r2SCAN+rVV10//rev-vdW-DF2 predicts that Al(N(CH₃)₂)3* + RuCl₂(CO)₃* → Al(N(CH₃)₂)3Cl* + RuCl(CO)₃* on the Al/Ru-terminated RuAl(110) surface (remark: the same calculation in rev-vdW-DF2 missed its lab check; the saddle is only one stage's, and another may be higher; a much lower path may exist; DFT didn't follow the whole path; the slab's lower magnetic state isn't used) has an activation barrier from the separately adsorbed reactants of 3.30 eV.
rev-vdW-DF2 predicts that the reaction Hf(N(CH3)2)4(NH2)* + H* → Hf(N(CH3)2)3(NH2)* + HN(CH3)2* on Hf/N-terminated HfN(100) (remark: this method missed its lab check; a much lower path may exist) has an activation barrier from the separately adsorbed reactants of 1.95 eV.
rev-vdW-DF2 gives Ir(acac)2* + O* → Ir(acac)* + CH₃C(O)₂CHC(CH₃)O* on Ir(100) (acac: acetylacetonate) (remark: this method missed its lab check; the saddle is only one stage's, and another may be higher; the barrier may be too low, as DFT didn't follow the whole path; the barrier may be far too high, as the path may not begin at the reactant's lowest pose; DFT didn't follow the whole path; the saddle is mainly another motion than the bond's breaking) an activation barrier from the separately adsorbed reactants of 1.28 eV.
rev-vdW-DF2 gives the reaction Ni(CH2CHCH2)(Cp)* + O* → Ni(CH2CHCH2)* + cyclo[CH(O)CHCHCHCH]* on Ni(111) (remark: this method missed its lab check; the path may rise further; a lower minimum lies just before the saddle; only an estimate, as no saddle converged) an activation barrier from the separately adsorbed reactants of 0.33 eV.